DFT results

r²SCAN+rVV10 predicts that SnGeO4 in P-3m1 (+2% biaxial strain in the (0001) plane) has a computed E_gap of 1.42 eV. PBE0@PBE predicts that SnC3 in P-4m2, tetragonal (+1.6% axial strain in the [001] direction) has a computed E_gap of 1.53 eV. GW (G0W0 from PBEsol) gives GaAlN2 in R-3m a computed E_gap of 3.72 eV. HSEsol predicts that LiCuI2 in Pmn21, orthorhombic has a computed E_gap of 3.38 eV. HSEsol gives HfI4 in P2/c, monoclinic a computed E_gap of 2.79 eV. DFT-LDA gives periclase (MgO) (-3% axial strain in the [111] direction) a computed E_gap of 5.04 eV. As measured, unstrained MgO (Fm-3m) has a band gap of 7.6 eV. RPBE predicts that NiAs-type MnSb (alternating spin-up and spin-down (10-10) planes) has a computed E_gap of 0.00 eV. GGA-PBE predicts that ScNi6C2Te2 in Pm, monoclinic has a computed E_gap of 0.00 eV. MS2 gives PtNi3SiGe3 in Pm, monoclinic (+0.8% equibiaxial strain in (001)) a computed E_gap of 0.00 eV. HSE06@PBE gives Li2TaNbO6 in C2, monoclinic (-0.5% axial strain in the [010] direction) a computed E_gap of 5.79 eV. TPSS gives CuAlO2 in R3m, rhombohedral a computed E_gap of 0.00 eV. DFT-LDA predicts that GeInSb3S7 in P3m1 (on the lattice of GeBiSb3S7) has a computed E_gap of 0.54 eV.